{"compound": "hydroxylated α-cristobalite SiO2(101) (single silanols, 4.9 OH/nm²)", "system": "band of the Si-O stretch of OH bonded to Si and Zn (one mode per cell) at the reacting site before the step Zn-O-H* + Hf(NMe2)4 → Zn-O-Hf(NMe2)3* + HNMe2 (earlier: ZnMe2 binds at O-H and loses Me as CH4, then H2O replaces the grafted group's Me with OH, releasing CH4), slab model with a cell area of 1.6 nm²", "method": "DFT (PBEsol)", "remark": "not checked against measurements", "IR intensity per cell from the dynamic dipole normal to the surface [km/mol]": 31}